Computed values

At the r2SCAN+rVV10+SOC level, Cd$_{3}$Sn$_{2}$PbAs$_{3}$Sb$_{3}$ [#8] (remark: doubtful: it includes the strain energy of another functional's geometry) shows an energy of mixing from CdSnAsSb and CdPbAsSb in the R3m structure of -0.323 meV/atom.